DFT results

Within r2SCAN+D3(BJ), TaSn3S8 (C2/m, no. 12) is found to have a mean atomic volume of 22.5 A^3/atom. SnSTe (P2_1/m, no. 11) was studied in rVV10, where its mean atomic volume equals 30.5 A^3/atom. Within r2SCAN+rVV10, Rb2MnHgCl6 (Fm-3m) (remark: not the ground state) is found to have a mean atomic volume of 26.9 A^3/atom. Fe13In2Ga (Amm2, no. 38) was studied in PBEsol, where its mean atomic volume equals 12.3 A^3/atom.